First-principles data

a free-standing (100) film of 6 cation layers cut from monoclinic (P21/c) HfO2, with 2 HF taken up on each face per 27 Å² cell by r²SCAN+rVV10 (remark: not checked against measurements) → relative change in interlayer spacing from the bulk value for cation layers 1 and 2 (layer 1 at the surface, mean of the two faces) 0.4 %, relative change in interlayer spacing from the bulk value for cation layers 2 and 3 (layer 1 at the surface, mean of the two faces) 0.0 %, relative change in interlayer spacing from the bulk value for cation layers 3 and 4 (layer 1 at the surface, mean of the two faces) 0.1 %
Pca2_1 Hf0.5Zr0.5O2 (010) slab in vacuum (8 cation layers), polar axis: c, ordering: alternate Hf/Zr planes, surface substitution: O → 2 F, count on each face: 2 per 27 Å² cell by r²SCAN+rVV10 (remark: not checked against measurements) → relative change in interlayer spacing from the bulk value for cation layers 1 and 2 (layer 1 at the surface, mean of the two faces) 9.0 %, relative change in interlayer spacing from the bulk value for cation layers 2 and 3 (layer 1 at the surface, mean of the two faces) -1.4 %, relative change in interlayer spacing from the bulk value for cation layers 3 and 4 (layer 1 at the surface, mean of the two faces) 1.3 %, relative change in interlayer spacing from the bulk value for cation layers 4 and 5 (layer 1 at the surface, mean of the two faces) -0.2 %
a free-standing (100) film of 8 cation layers cut from tetragonal (P42/nmc) ZrO2, indexed on a 3.6 × 3.6 × 5.2 Å cell, bare by r²SCAN+rVV10 (remark: this method missed its lab check; the film left that phase as it relaxed, and what it became depends on the search) → relative change in interlayer spacing from the bulk value for cation layers 1 and 2 (layer 1 at the surface, mean of the two faces) -35.0 %, relative change in interlayer spacing from the bulk value for cation layers 2 and 3 (layer 1 at the surface, mean of the two faces) 37.7 %, relative change in interlayer spacing from the bulk value for cation layers 3 and 4 (layer 1 at the surface, mean of the two faces) -26.0 %, relative change in interlayer spacing from the bulk value for cation layers 4 and 5 (layer 1 at the surface, mean of the two faces) 30.9 %
wurtzite GaN (0001) slab model (space group P63mc, 3 cation layers, no substrate), 2×2 supercell, 3 OH⁻ adsorbed on the positive surface and as many H⁺ on the negative surface per 35 Å² cell by r²SCAN+rVV10 (remark: not checked against measurements) → Δd_1,2/d_bulk (cation layers counted from the positive-polarization face) -0.1 %, Δd_2,3/d_bulk (cation layers counted from the positive-polarization face) 0.2 %